{"compound": "Nb₂In₅", "system": "(100)-oriented film, around 10 angstroms thick, outermost indium swapped out for aluminum", "method": "PBEsol", "DOS within ~0.2 eV of EF [states/eV per atom]": 0.831}
{"compound": "(010)-oriented MgLa₂Co₂ surface", "space_group": "C2/m", "system": "11.4 Å thick", "method": "HSE06", "DOS within ~0.2 eV of EF [states/eV per atom]": 0.524}
{"compound": "Hf₃VS₂Se₆", "space_group": "Cm", "system": "2D form, 1L", "method": "LDA", "DOS within ~0.2 eV of EF [states/eV per atom]": 0.440, "spin polarization near the Fermi level [%]": 88.85, "maximum spin magnetic moment on a single atom [μ_B]": 1.116}
{"compound": "(110)-oriented PtPdCu₂ surface", "space_group": "Fm3̄m", "system": "4.2 Å thick", "method": "PBEsol", "DOS within ~0.2 eV of EF [states/eV per atom]": 1.356}